DFT results

At the r2SCAN molecular dynamics level, the recoil ejection of Zr from the surface of bare monoclinic ZrO2(-111) (kick along the outward normal to the Zr atom, which has 6 Zr-O bonds to the surface and lies 0.90 Å below the highest atom, 1.33 nm² cell at 0 K) (remark: not checked against measurements; may be off, as the trajectory didn't conserve energy well; the free atom's calculated spin isn't the real one's; it passes close to another atom; from the kinematics of one elastic head-on hit from behind, so not a sputtering threshold) shows an E_min for He ions to deliver the threshold recoil of 110 eV, an E_min for Ne ions to deliver the threshold recoil of 29.8 eV, an E_min for Ar ions to deliver the threshold recoil of 20.8 eV, an E_min for Kr ions to deliver the threshold recoil of 17.7 eV, an E_min for Xe ions to deliver the threshold recoil of 18.2 eV and a threshold electron energy for knock-on ejection of 495 keV.
According to r2SCAN molecular dynamics, the recoil ejection of Br from the surface of OH-terminated a-InGaZnO4, reconstructed, with 1.7 Br/nm² substituted for OH (Br atom 0.85 Å below the topmost atom, with 1 Br-Ga bond to the surface, recoil along the outward surface normal, 1.16 nm² cell, 0 K) (remark: not checked against measurements; a learned potential made the glass; from the kinematics of one elastic head-on hit from behind, so not a sputtering threshold) has an E_min for He ions to deliver the threshold recoil of 27.1 eV, an E_min for Ne ions to deliver the threshold recoil of 7.65 eV, an E_min for Ar ions to deliver the threshold recoil of 5.54 eV, an E_min for Kr ions to deliver the threshold recoil of 4.93 eV, an E_min for Xe ions to deliver the threshold recoil of 5.24 eV and a threshold electron energy for knock-on ejection of 156 keV.
At the r2SCAN molecular dynamics level, the recoil ejection of F from the surface of bare α-Al2O3(0001) treated so that O is replaced by 2 F (0.7 per nm²) (T = 0 K, cell area A = 1.37 nm², outward recoil ⊥ surface, F bound to 3 substrate Al atoms, height −2.33 Å relative to the topmost atom) (remark: not checked against measurements; from the kinematics of one elastic head-on hit from behind, so not a sputtering threshold) shows an E_min for He ions to deliver the threshold recoil of 25.5 eV, an E_min for Ne ions to deliver the threshold recoil of 14.7 eV, an E_min for Ar ions to deliver the threshold recoil of 16.8 eV, an E_min for Kr ions to deliver the threshold recoil of 24.3 eV, an E_min for Xe ions to deliver the threshold recoil of 33.2 eV and a threshold electron energy for knock-on ejection of 114 keV.
At the r2SCAN molecular dynamics level, the recoil ejection of Mo from the surface of S-modified Mo(100) (5.1 S nm⁻² added to the bare surface) (Mo given momentum along the outward surface normal, 9 Mo-Mo and 2 Mo-S bonds to the rest of the surface, Δz = 1.06 Å below the highest atom, 0.79 nm² cell, 0 K) (remark: this method missed its lab check on differences between elements' cohesive energies; from the kinematics of one elastic head-on hit from behind, so not a sputtering threshold) shows an E_min for He ions to deliver the threshold recoil of 48.0 eV, an E_min for Ne ions to deliver the threshold recoil of 12.9 eV, an E_min for Ar ions to deliver the threshold recoil of 8.89 eV, an E_min for Kr ions to deliver the threshold recoil of 7.42 eV, an E_min for Xe ions to deliver the threshold recoil of 7.57 eV and a threshold electron energy for knock-on ejection of 258 keV.
At the r2SCAN molecular dynamics level, the recoil ejection of F from the surface of m-HfO2(-111) + 1.5 HF nm⁻² (added to the bare surface) (F atom 0.07 Å below the topmost atom, with 1 F-Hf bond to the surface, recoil along the outward surface normal, 1.31 nm² cell, 0 K) (remark: not checked against measurements; it probably comes clear as an ion, and the cost of making it neutral is counted; from the kinematics of one elastic head-on hit from behind, so not a sputtering threshold) shows an E_min for He ions to deliver the threshold recoil of 13.6 eV, an E_min for Ne ions to deliver the threshold recoil of 7.83 eV, an E_min for Ar ions to deliver the threshold recoil of 8.96 eV, an E_min for Kr ions to deliver the threshold recoil of 13.0 eV, an E_min for Xe ions to deliver the threshold recoil of 17.7 eV and a threshold electron energy for knock-on ejection of 63.8 keV.
At the r2SCAN molecular dynamics level, the recoil ejection of F from the surface of initially bare Al(110), then modified (added F: 6.7 per nm²) (kick along the outward normal to the F atom, which has 1 F-Al bond to the surface and is outermost, 0.90 nm² cell at 0 K) (remark: this method missed its lab check on differences between elements' cohesive energies; from the kinematics of one elastic head-on hit from behind, so not a sputtering threshold) shows an E_min for He ions to deliver the threshold recoil of 14.1 eV, an E_min for Ne ions to deliver the threshold recoil of 8.11 eV, an E_min for Ar ions to deliver the threshold recoil of 9.27 eV, an E_min for Kr ions to deliver the threshold recoil of 13.4 eV, an E_min for Xe ions to deliver the threshold recoil of 18.3 eV and a threshold electron energy for knock-on ejection of 65.9 keV.